Calculated properties

When a Pca2_1 HfO2 (001) slab in vacuum (6 cation layers) (polar axis c, 1×2 cell, with 2 × (OH⁻ added on the positive face and H⁺ added on the negative face), doped with 1 Ta for Hf and 1 N for O per 52 Å² cell, dopants in the outermost cation layer at the polarization's negative face) is calculated with one-shot HSE06 on r2SCAN+rVV10 orbitals and geometries (remark: not checked against measurements; includes a lasting rearrangement of the host), the solution energy (taking up monoclinic TaON and giving off monoclinic HfO2) is -0.711 eV per Ta.